Within transition-state theory on rev-vdW-DF2//r2SCAN+rVV10, the reaction Hf(NMe2)4 → Hf(NMe2)3* + NMe2* (Hf(NMe2)4 = tetrakis(dimethylamido)hafnium) at a full inhibitor layer of methoxytrimethylsilane (bound by SiMe3(OMe) → SiC4H11O* + ½ H2; 2.5 per nm²) on bare Ru(0001) surface (A = 1.57 nm², P = 10 Pa) (remark: not checked against measurements; from a constrained structure, not a true saddle; the inhibitors move aside, over an unknown barrier; with estimated vibrations) is found to have a log10[k(250 °C)/s⁻¹] for the adsorbed precursor state reacting of -4.3.

the gas-phase reaction Ti(OMe)3(SMe) → Ti(OMe)3 + SMe was studied in ωB97M(2)//PBE0-D3(BJ) (remark: not checked against measurements), where its reaction enthalpy for bond cleavage at 298 K equals 284.5 kJ mol⁻¹.

PdCu$_{4}$ (P4$_{2}$/m) (at the r2SCAN equilibrium geometry) was studied in PBEsol, where its (ρ₀λ)_a, constant mean free path equals 10.6 ×10⁻¹⁶ Ω m², its c-axis ρ₀λ figure of merit in the constant-mean-free-path approximation equals 8.77 ×10⁻¹⁶ Ω m² and its resistivity-mean free path product ρλ in the constant-λ approximation (from the orientationally averaged conductivity) equals 9.94 ×10⁻¹⁶ Ω m².

Within LAK + Landauer transport, C at the Σ7 (111) twist grain boundary in fcc Cu (interstitial segregant, 2.58 atoms/nm² of boundary) (remark: the same calculation in r2SCAN missed its lab check on pure metals' clean boundaries; the solute changed the boundary's structure; may not be converged) is found to have a ΔRA relative to the clean boundary of 0.303 fΩ m², a specific resistance of 0.408 fΩ m², a mean electron reflection probability of 31.3 % and a Landauer conductance divided by cross-sectional area of 0.7660 ×10¹⁵ S/m².

Within HSE06 ΔSCF on r2SCAN geometries, an In atom (with a share of the trapped electrons; neighbours O at 2.12, 2.18 and 2.30 Å; nearest metal Ga at 3.04 Å; 1.62 Å from the defect) at an O vacancy (charge 0; the missing O was bonded to 3 In and 1 Ga; nearest metals In at 1.6 Å, In at 2.2 Å, In at 2.5 Å, Ga at 2.6 Å and Zn at 3.4 Å) in low-density non-crystalline InGaZnO$_{4}$ (mass density 4.75 g/cm³) (remark: not checked against measurements; a learned potential made the glass) is found to have an E$_{B}$(In 3d) − ⟨E$_{B}$(In 3d, defect-free film)⟩ of -0.64 eV.

Within transition-state theory on rev-vdW-DF2//r2SCAN+rVV10, H2 adsorbed on a full inhibitor layer of hexamethyldisilazane (bound by SiMe3(NHSiMe3) → Si2C6H18N* + ½ H2; 1.7 per nm²) on clean (100) surface of TiN (A = 1.78 nm², P = 10 Pa) (remark: r2SCAN+rVV10 missed its lab check on layers' densities and losses) is found to have a log10 of the fractional coverage of physisorbed or chemisorbed intact molecules in equilibrium with the gas at 250 °C, not counting reactions of -6.3.

the gas-phase reaction e + Ca(OH) → Ca⁺ + OH + 2e was studied in PBE0-D3(BJ)//ωB97X-D3(BJ) (remark: not checked against measurements), where its minimum energy thermochemically required for the reaction at 0 K equals 10.10 eV.

an extra Na atom in ordinary-density amorphous SiO$_{2}$ built by bond switching (charge state q = 0, lowest-energy site per supercell, averaged over supercells) was studied in HSE06 on r2SCAN geometries (remark: not checked against measurements; the glass is a bond-switching model; charge or spin leaves the guest in some cells; an electronic state is unsure), where its solution energy relative to a free sodium atom equals 0.04 eV.

Within ωB97M-V//ωB97X-D3(BJ), gaseous GeCl(NH3) (name: amminechlorogermanium) (remark: not checked against measurements) is found to have an EA_ad (anion is a loosely bound fragment complex) of 0.73 eV.

Within HSE06, a Ga substitutional on Al (GaAl) in sapphire (aluminium oxide) (spin state with total moment 1 μB for defect charge +1 and 0 μB for defect charge 0) (remark: from an extrapolated curve; such barriers missed their lab check, and real ones can be far lower) is found to have an E$_{b}$,p (classical, CC diagram, q = 0 before capture) of 0.24 eV and a Marcus barrier for hole capture in charge state 0 of 0.26 eV.

Within r2SCAN + Boltzmann transport with a constant relaxation time, Lu$_{2}$MgGe$_{2}$ (P4/mbm) (at the r2SCAN equilibrium geometry) (remark: this method missed its lab check on Hall coefficients for a constant mean free path) is found to have a 295 K ordinary Hall coeff. (low field, B along a, − for electrons, + for holes) of -1.60 ×10⁻¹⁰ m³/C, a low-field ordinary Hall coefficient R$_{H}$ at 295 K for B ∥ c of 14.6 ×10⁻¹⁰ m³/C and an orientationally averaged weak-field ordinary Hall coefficient at 295 K of 3.79 ×10⁻¹⁰ m³/C.

the loss of H⁻ from InH$_{2}$(AsH$_{3}$) on gas-phase electron attachment to leave neutral InH(AsH$_{3}$) was studied in CCSD(T)//ωB97X-D3(BJ) (remark: not checked against measurements), where its minimum energy thermochemically required for the reaction at 0 K equals 0.76 eV.

Within r2SCAN+rVV10, wurtzite AlN with In on 16.7% of the cation sites, with the dopants filling whole columns along c (stress-free, Al40In8N48 cell) (remark: not checked against measurements) is found to have a lattice constant a of 3.173 Å and a unit-cell edge c of 5.089 Å.

An unsupported 0.76-nm-thick nanosheet with (100) faces, made of Rh (metallic rhodium) (Fm-3m) (slab of 4 atomic layers, ordered H adlayer (6.9 atoms/nm²) on the top surface) was studied in r2SCAN (remark: magnetic here, unlike the bulk, perhaps spuriously), where its z(H) − z(highest film atom) equals 1.12 Å and its smallest H adatom–Rh nearest-neighbour separation equals 1.75 Å.

H elimination from adsorbed cyclo[CH(SiH)CHCHCHCH] to adsorbed cyclo[CH(Si)CHCHCHCH] plus adsorbed H on the Si-terminated Mo$_{3}$Si(110) surface was studied in r2SCAN+rVV10//rev-vdW-DF2 (remark: the same calculation in rev-vdW-DF2 missed its lab check; the top lies below the separated reactants or products), where its activation energy (E$_{a}$) relative to the adsorbed reactant state equals 0.18 eV.

The reaction Ru(cymene)(chd) → Ru(cymene)* + chd (Ru(cymene)(chd) = (1,3-cyclohexadiene)(p-cymene)ruthenium) on AlN(0001) with three NH$_{2}$ and one NH$_{3}$ per four surface Al atoms (A = 1.00 nm², P = 10 Pa) was studied in transition-state theory on rev-vdW-DF2//r2SCAN+rVV10 (remark: this method missed its lab check on sticking probabilities; a lower path may exist; an upper limit; crowded by its periodic images; from a constrained structure, not a true saddle; the polar slab has an unscreened field; with estimated vibrations), where its Arrhenius activation energy for reaction from the adsorbed state (250 °C) equals 2.73 eV and its log10[k(250 °C)/s⁻¹] for the adsorbed precursor state reacting equals -14.4.